DFT results

- NaLiCl2 (P4/mmm), -1.5% biaxial strain in the (001) plane: PET-MAD-S 1.6 (machine-learned potential) mean atomic volume 19.2 Å3/atom
- ordered W₀.₆Mo₀.₄ (Fmmm), -1.2% biaxial strain in the (100) plane: EAM (force field) mean atomic volume 15.6 Å3/atom
- InGaP2 (P3m1), P3m1 order with 12% unlike pairs: GFN1-xTB (tight binding) ΔE relative to the P3m1 ordered structure (25% unlike pairs) 32.17 meV per atom
- Zn5HgTe6 (P3m1): LAK hole effective mass (harmonic mean over directions) 0.300 m_e